Crystal & Space group & Case & Method & Result \\
\hline
RaSr2Se3 & P-3m1 & +1% biaxial strain in the (11-20) plane & r2SCAN meta-GGA & lattice parameter a 4.589 angstrom; lattice parameter c 11.35 angstrom; density 5.162 g/cm³; nearest-neighbor distance averaged over all atoms 3.208 angstrom; shortest Se–X distance (X in the first shell) 3.175 angstrom; maximum distance from Se to its first-shell neighbors 3.386 angstrom \\
InPd$_2$Pt & P4/mmm, #123 & - & PET-MAD-S 1.6 (machine-learned potential) & elastic modulus C$_{44}$ 65.82 GPa; Poisson's ratio (Hill) 0.343; longitudinal wave velocity of the polycrystalline aggregate 3.957 km/s; aggregate shear-wave velocity V$_S$ 1.935 km/s; Debye temperature (elastic) 256.6 K \\
NbV3Pd8 & C2/m & - & PET-OMat-S (machine-learned potential) & volume 14.8 Å3/atom \\
Li2MgCdSb2 & P-4m2 & - & HSE06 hybrid DFT & calculated E$_{gap}$ 1.60 eV \\